Computed values

amorphous SiO$_{2}$ surface at a coverage of 4.1 Si-CH$_{3}$ groups per nm², C atom (in a molecule with no bond to the surface; bonded to 3 H and N; one of 8 alike) of intact adsorbed Zr(NMe2)4, 0.69 nm⁻² coverage
functional: PBEsol ΔSCF on r2SCAN+rVV10 geometries
remark: not checked against measurements; one small patch, and a learned potential made the glass
ΔBE(C 1s) relative to C bound to 3 H and N in Zr(NMe2)4(g): -0.83 eV